Calculated properties

TaNi (Pmma) by r²SCAN+rVV10 -> computed energy gap 0.00 eV
Cu2C2N2SeS (Pc), 2 + 2 superlattice by RS-DDH -> computed energy gap 3.87 eV